Simulation summary

zirconium tin sulfide (ZrSnS3) [Pnma] | r2SCAN+D3 | NAC-corrected ω_max at Γ 340 cm^-1
orthorhombic antimony triselenide [Pnma] | RPBE (remark: it relaxed far from the starting structure) | NAC-corrected ω_max at Γ 229 cm^-1
spinel zinc gallate | r2SCAN meta-GGA | NAC-corrected ω_max at Γ 708 cm^-1
Al2Mg3Si3O12 [Ia-3d] | DFT-LDA | NAC-corrected ω_max at Γ 1063 cm^-1